Simulation summary

* a-InGaZnO4 (cooling rate 270 K/ps), Zn atom (bonded to 4 O; 2.39 Å from the defect) at an O vacancy (charge +2; the missing O was bonded to 1 In, 1 Ga and 1 Zn; nearest metals Ga at 1.7 Å, Zn at 2.4 Å, In at 2.9 Å, Zn at 3.1 Å and In at 3.6 Å): HSE06 on r2SCAN geometries (remark: such values missed their lab check; a learned potential made the glass; the structure isn't a minimum in HSE06) QCC C_Q for Zn-67 23.7 MHz